Formula; Space group; Case; Functional; Result
Sc₅Pt₄Ga; P4/mmm; -; DFT (r2SCAN); DOS within ~0.4 eV of EF 0.546 states/eV per atom
Y₃PdPtCd₄; Cm; -; TASK; DOS within ~0.4 eV of EF 0.392 states/eV per atom
ScU₃Re₈; P3m1; -; DFT (PBEsol); "DOS within ~0.4 eV of EF 1.674 states/eV per atom; DOS spin polarization near EF 10.30 %; maximum spin magnetic moment on a single atom 0.966 μ_B"
ZnSnBi₂; I-42d; Pb atom occupying a Sn lattice site, site fraction 1/8; hybrid DFT (HSE06); DOS within ~0.4 eV of EF 0.084 states/eV per atom